Simulation summary

tetragonal MgPd$_{5}$P$_{4}$ in P4/mmm was studied in r2SCAN+rVV10, where its volume equals 15.5 Å³ per atom.